* TaZrSi [P4/nmm]: DFT-PBEsol in-plane Drude plasma frequency 4.740 eV, c-axis unscreened plasma energy 2.815 eV, direction-averaged resistivity scaling figure of merit (ρ_0λ) 15.98 10⁻¹⁶ Ω m², ρλ perpendicular to the c-axis 13.19 10⁻¹⁶ Ω m², c-axis resistivity scaling figure of merit (ρ_0λ) 27.64 10⁻¹⁶ Ω m²
* RhAl5 [P4/mmm]: DFT-PBEsol (remark: doubtful) in-plane Drude plasma frequency 7.555 eV
* AlInLaGe2 [P3m1], at the lattice parameters of SrInAlGe2: DFT-PBEsol (remark: doubtful) in-plane Drude plasma frequency 4.489 eV
* SrGe2 [R-3m]: DFT (r2SCAN) (remark: doubtful) in-plane Drude plasma frequency 1.407 eV